* CH3-precovered (5.9 nm⁻²), Si-terminated Mo3Si(110) with adsorbed MoF5, in-plane cell area 1.35 nm²: rev-vdW-DF2 (remark: the layer rearranges into a higher form than its reference, and a lower one may exist) closest Mo(ads)–Si(surf) contact 2.37 angstrom, shortest Mo-Mo bond length at the adsorbate/surface interface 2.70 angstrom, closest F(ads)–Mo(surf) contact 2.12 angstrom, closest F(ads)–Si(surf) contact 1.78 angstrom, r_max(Mo–F), adsorbate-internal bonds 2.16 angstrom